Calculations on polar orthorhombic (Pca21) ZrO2 with Ce on 6.25% of the cation sites (uniform switching through the tetragonal structure, (111) film, ε_biax = +1%, one quasirandom Zr30Ce2O64 cell) with DFT (LDA) (remark: not checked against measurements) yield a ferroelectric switching energy barrier of 24.2 meV per formula unit, an energy of the switched state referenced to the as-built state, dopants staying on the same sites of -0.1 meV per formula unit and a half the switched polarization along c of 50.8 μC cm⁻².